Q: What does LDA give for an In_Pd center in Ag2PdSn (space group P-6m2) (1 out of 9) (remark: doubtful: it includes the strain energy of another functional's geometry)?
A: The substitution energy E_sub is -1.38 eV.

Task: estimate the r²SCAN result for a Ni_Cu center (next to 1 Co, 1 Cu and 6 Sn) in Au2CoCu3Sn6 (space group P3m1) (1 out of 9).
Answer: substitution energy E_sub -0.39 eV

Task: estimate the HSE06 result for a Se_S center (next to 2 Cr, 1 Ga and 1 Ti) in Cr2GaS8Ti2 (space group Imm2) (1 out of 16) (remark: doubtful: it includes the strain energy of another functional's geometry).
Answer: substitution energy E_sub 0.32 eV

Q: What does MACE-MPA-0 (machine-learned potential) give for an Au_Cd center (next to 4 S) in Cd3Mg2S4Te (space group I-4m2) (1 out of 15)?
A: The substitution energy E_sub is 1.76 eV.

Task: estimate the PET-OMat-S (machine-learned potential) result for a Zn_Al center (10-fold site) in Al8ScV4 (space group I4/mmm) (1 out of 16).
Answer: substitution energy E_sub 0.57 eV

Task: estimate the HSE06 result for Sb substituting for Si in Ba3Ga3Si2NbO14 (space group P321) (1 in 4) (remark: doubtful: it includes the strain energy of another functional's geometry).
Answer: substitution energy E_sub 7.46 eV

Task: estimate the r²SCAN result for a Bi_Ni center in NiO4W (space group P2/c) (1 out of 4) (remark: not the ground state).
Answer: substitution energy E_sub 1.95 eV

Task: estimate the PET-MAD-S 1.6 (machine-learned potential) result for a Hf_Pt center (site 1 of 3) in PtS (space group P42/m) (1 out of 16).
Answer: substitution energy E_sub -2.74 eV

Task: estimate the r²SCAN result for a Pd_Sb center in Cu3SbSe4 (space group I-42m) (1 out of 4).
Answer: substitution energy E_sub 0.33 eV

Task: estimate the r2SCAN+D3(BJ)+SOC result for a Bi_Sn center (site 4 of 7) in MgO8Sn7 (space group I4mm) (1 out of 14) (remark: doubtful).
Answer: substitution energy E_sub 1.54 eV

Task: estimate the PBEsol result for a Ni_Pt center (site 1 of 4) in Pt9SnZn2 (space group P4/mmm) (1 out of 18).
Answer: substitution energy E_sub 0.16 eV

Task: estimate the vdW-DF3-opt1 result for Pb substituting for Ag in Ba4Ag2Ga (space group R-3m) (1 in 8) (remark: doubtful: it includes the strain energy of another functional's geometry).
Answer: substitution energy E_sub -0.66 eV